Computed values

Crystal  Case  Method  Remark  Thermochemical reaction threshold ΔE(0 K) [eV]
gas-phase dissociative electron attachment e⁻ + Si(tBu)F2 → SiF2 + tBu⁻  -  CCSD(T)//ωB97X-D3(BJ)  not checked against measurements  1.43
the gas-phase dissociative ionization e⁻ + ZrCpCl2 → ZrCl2 + Cp⁺ + 2 e⁻  -  ωB97M-V//ωB97X-D3(BJ)  not checked against measurements  13.12
electron-impact dissociative attachment of S(O)H gas forming SH and O⁻  -  ωB97M-V//ωB97X-D3(BJ)  not checked against measurements  2.76
electron-impact dissociative attachment of CH3CHFCH3 gas forming CH3CFCH3 and H⁻  parent molecule: 2-fluoropropane  r2SCAN-D4//ωB97X-D3(BJ)  not checked against measurements  3.18
electron-impact ion-pair formation from gas-phase LuOCl giving LuO⁺ and Cl⁻  -  B2GP-PLYP-D3(BJ)//ωB97X-D3(BJ)  not checked against measurements  7.67
dissociative electron capture by gaseous SF4Cl to give SF3Cl⁻ and atomic fluorine  -  CCSD(T)//ωB97X-D3(BJ)  not checked against measurements  -0.41
process TaI(g) + e⁻ → Ta⁺(g) + I(g) + 2e⁻  -  CCSD(T)//ωB97X-D3(BJ)  not checked against measurements; includes a large, rough spin-orbit shift; a ground state's spin is unsure; an atom's spin-orbit lowering may be too small  9.92
gas-phase electron-impact dissociative ionization e + SiH2(CF3) → SiH(CF3)⁺ + H + 2e  -  B2GP-PLYP-D3(BJ)//ωB97X-D3(BJ)  not checked against measurements  12.29